r2SCAN predicts that rhombohedral ordered Hf0.5Zr0.5Se2(11-20) (R-3m, no. 166) (t_film = 7.4 Å) (remark: doubtful: it includes the strain energy of another functional's geometry) has a γ_surf of 0.26 J/m^2.
PBE predicts that alpha-Fe(001) (t_film = 9.9 Å) has a total magnetic moment per atom of 2.53 μ_B/atom.
PBEsol gives hexagonal NiCe2Si3(11-20) (P-6m2, no. 187) (t_film = 6.0 Å) a density of states N(E) averaged over approximately EF ± 0.2 eV of 1.653 states/eV per atom.
HSE06@PBE gives trigonal HgAs2O6 (P-31m, no. 162) a calculated Eg^dir of 2.900 eV.
PBEsol gives orthorhombic ordered Mg0.25Zn0.75O(010) (Amm2, no. 38) (t_film = 3.9 Å) (remark: doubtful: the cell's symmetry or starting geometry may have kept it from a lower structure) an average nearest-neighbor distance ⟨dNN⟩ of 1.902 Å, an extent of the slab's atomic coordinates along the surface normal of 2.712 Å and a shortest interatomic distance of 1.858 Å.
WC predicts that a Ta_Ti center in cubic TiSrO3 (Pm-3m, no. 221) (1 out of 8) (remark: doubtful: it includes the strain energy of another functional's geometry) has a ΔE_sub of 0.61 eV.
MACE-MPA-0 (machine-learned potential) gives trigonal Al3P2As (P3m1, no. 156) a volume per atom of 21.5 Å3/atom.
PBE gives a Bi_i^{0} center in CuAu-type BiNa (supercell size: 32 atoms) a largest atomic shift in the host crystal of 1.108 Å.
PBE predicts that orthorhombic InZn5Mg6 (Imm2, no. 44) has a volume per atom of 19.9 Å3/atom.
HSE06@PBE predicts that monoclinic SiGeN2O(100) (P21, no. 4) (t_film = 19.3 Å) has a calculated Eg^dir of 4.410 eV.
r2SCAN predicts that Sn substituting for Sb in rhombohedral Sb (R-3m) (1 in 32) (remark: doubtful) has a density of states N(E) averaged over approximately EF ± 0.4 eV of 0.154 states/eV per atom.
PBEsol gives a P_Al^{0} center in wurtzite AlP (supercell size: 36 atoms) an average nearest-neighbor outward relaxation at the defect site of 0.005 Å and a largest atomic shift in the host crystal of 0.075 Å.
PBEsol gives trigonal In2Ti4CN (P-3m1, no. 164) a density of states N(E) averaged over approximately EF ± 0.4 eV of 0.421 states/eV per atom.
PBE predicts that hexagonal CuCo(11-20) (P-6m2, no. 187) (t_film = 6.1 Å) has a density of states N(E) averaged over approximately EF ± 0.2 eV of 1.044 states/eV per atom, a spin polarization near the Fermi level of -70.63 % and a maximum atom-resolved spin moment of 1.814 Bohr magnetons.
HSE06@PBE predicts that a sheet of monoclinic ordered W0.5Mo0.5S1.5Se0.5 (Cm, no. 8) (number of layers: 2) (remark: doubtful) has an electron affinity χ of 4.20 eV.
PET-OMat-S (machine-learned potential) gives tetragonal BiLiPd2 (P4/mmm, no. 123) a lowest optical phonon frequency at Γ (imaginary shown as negative) of 82.35 cm⁻¹.
HSE06@PBE gives rocksalt PbS(001) (t_film = 5.9 Å) an electron affinity χ of 2.59 eV. When PbS (Fm-3m) is measured, the electron affinity is 4.6 eV (300 K).
PBE+D3(BJ) gives a sheet of InGaSeTe (R3m) (2 layers) a cleavage energy of 0.34 J/m^2.
PBE+D3(BJ) gives a sheet of rhombohedral ZnGeBr6 (R3, no. 146) (1L) an enthalpy of formation of -0.77 eV/atom.
PET-MAD-S 1.6 (machine-learned potential) gives tetragonal Al2RhIr(110) (P4/mmm, no. 123) (t_film = 4.2 Å) a γ_surf of 2.23 J/m^2.
MACE-MPA-0 (machine-learned potential) gives tetragonal Cr2BaAs2 (I4/mmm, no. 139) (remark: not the ground state; doubtful: it relaxed to a cell whose proportions differ from the given one's by over 8%) an enthalpy of formation of -0.49 eV/atom.
LDA gives tetragonal ordered Cs0.25K0.75(110) (P4/mmm, no. 123) (t_film = 7.6 Å) (remark: doubtful) a density of states N(E) averaged over approximately EF ± 0.2 eV of 0.818 states/eV per atom.
r2SCAN gives orthorhombic Ni2Pd4Ge3 (Amm2, no. 38) (remark: doubtful: the k-mesh, or the interpolation on it, may be too coarse) a density of states N(E) averaged over approximately EF ± 0.4 eV of 0.294 states/eV per atom.
LDA predicts that trigonal ordered In0.25Al0.75P(11-20) (P3m1, no. 156) (t_film = 9.9 Å) has a valence band maximum below the vacuum level of 5.70 eV.